non-crystalline Si₂N₂O, reaction Si-O + HF → Si-F + H-O of one molecule with one Si-O bond, at one 1.63 Å bond picked for a low transition state, with the attacked Si bonded to 3 O and 1 N, and the leaving O to 2 Si at an angle of 120° to the bond / r²SCAN+rVV10 (remark: this method missed its lab check on reaction energies; a learned potential made the glass; the attacked bond doesn't fully break) / reaction free energy ΔG (T = 25 °C, p = 1 bar for each gas): -0.56 eV / reaction free energy ΔG (T = 400 °C, p = 1 bar for each gas): 0.03 eV / reaction free energy ΔG (T = 900 °C, p = 1 bar for each gas): 0.79 eV
amorphous HfAl2O5, reaction Al-O + NH3 → Al-NH2 + H-O of one molecule with one Al-O bond, at one 1.85 Å bond picked as typical, with the attacked Al bonded to 5 O, and the leaving O to 3 Al at angles of 100° and 131° to the bond / r²SCAN+rVV10 (remark: this method missed its lab check on reaction energies; a learned potential made the glass; other bonds change too; the search is unsure in glasses with a metal) / reaction free energy ΔG (T = 25 °C, p = 1 bar for each gas): 2.26 eV / reaction free energy ΔG (T = 400 °C, p = 1 bar for each gas): 2.95 eV / reaction free energy ΔG (T = 900 °C, p = 1 bar for each gas): 3.84 eV
amorphous hydrogenated silicon carbonitride (a-SiCN:H) containing 39 at.% hydrogen (Si₃₆N₂₂C₂₈H₅₄ model), reaction Si-CH3 + HBr → Si-Br + CH4 of one molecule with one Si-CH3 bond, at one 1.86 Å bond picked as typical, with the attacked Si bonded to 2 N and 2 C, and the leaving C to 3 H and 1 Si at angles of 110°, 111° and 112° to the bond / r²SCAN+rVV10 (remark: this method missed its lab check on reaction energies; the glass is a bond-switching model) / reaction free energy ΔG (T = 25 °C, p = 1 bar for each gas, byproduct desorbed into the gas): -1.09 eV / reaction free energy ΔG (T = 400 °C, p = 1 bar for each gas, byproduct desorbed into the gas): -1.04 eV / reaction free energy ΔG (T = 900 °C, p = 1 bar for each gas, byproduct desorbed into the gas): -0.94 eV
borophosphosilicate glass with three B and two P to 14 Si (modelled as Si28B6P4O75), reaction P-O + H2 → P-H + H-O of one molecule with one P-O bond, at one 1.57 Å bond picked as typical, with the attacked P bonded to 4 O, and the leaving O to 1 P and 1 Si at an angle of 128° to the bond / r²SCAN+rVV10 (remark: this method missed its lab check on reaction energies; the glass is a bond-switching model) / reaction free energy ΔG (T = 25 °C, p = 1 bar for each gas): 1.06 eV / reaction free energy ΔG (T = 400 °C, p = 1 bar for each gas): 1.53 eV / reaction free energy ΔG (T = 900 °C, p = 1 bar for each gas): 2.15 eV
amorphous SiO2, reaction Si-O + H2 → Si-H + H-O of one molecule with one Si-O bond, at one 1.63 Å bond picked as typical, with the attacked Si bonded to 4 O, and the leaving O to 2 Si at an angle of 128° to the bond / r²SCAN+rVV10 (remark: this method missed its lab check on reaction energies; a learned potential made the glass) / reaction free energy ΔG (T = 25 °C, p = 1 bar for each gas): 2.17 eV / reaction free energy ΔG (T = 400 °C, p = 1 bar for each gas): 2.65 eV / reaction free energy ΔG (T = 900 °C, p = 1 bar for each gas): 3.29 eV
amorphous GeSe2, reaction Se-Se + HF → Se-F + H-Se of one molecule with one Se-Se bond, at one 2.41 Å bond picked for a low transition state and for a low product, with the attacked Se bonded to 1 Ge and 1 Se, and the leaving Se to 1 Ge and 1 Se at an angle of 86° to the bond / r²SCAN+rVV10 (remark: this method missed its lab check on reaction energies; a learned potential made the glass) / reaction free energy ΔG (T = 25 °C, p = 1 bar for each gas): 1.13 eV / reaction free energy ΔG (T = 400 °C, p = 1 bar for each gas): 1.66 eV / reaction free energy ΔG (T = 900 °C, p = 1 bar for each gas): 2.32 eV
amorphous LaAlO3, reaction La-O + H2O → La-OH + H-O of one molecule with one La-O bond, at one 2.5 Å bond picked for a low transition state, with the attacked La bonded to 6 O, and the leaving O to 1 Al and 3 La at angles of 91°, 111° and 141° to the bond / r²SCAN+rVV10 (remark: this method missed its lab check on reaction energies; a learned potential made the glass; other bonds change too; the search is unsure in glasses with a metal; the attacked bond doesn't fully break) / reaction free energy ΔG (T = 25 °C, p = 1 bar for each gas): -0.86 eV / reaction free energy ΔG (T = 400 °C, p = 1 bar for each gas): -0.25 eV / reaction free energy ΔG (T = 900 °C, p = 1 bar for each gas): 0.52 eV
non-crystalline Hf₂Si₂O₅N₂, reaction Si-O + HF → Si-F + H-O of one molecule with one Si-O bond, at one 1.62 Å bond picked for a low transition state, with the attacked Si bonded to 3 O and 1 N, and the leaving O to 2 Si at an angle of 132° to the bond / r²SCAN+rVV10 (remark: this method missed its lab check on reaction energies; a learned potential made the glass; other bonds change too; the search is unsure in glasses with a metal; the molecule splits at another bond first; the attacked bond doesn't fully break) / reaction free energy ΔG (T = 25 °C, p = 1 bar for each gas): -0.41 eV / reaction free energy ΔG (T = 400 °C, p = 1 bar for each gas): 0.17 eV / reaction free energy ΔG (T = 900 °C, p = 1 bar for each gas): 0.93 eV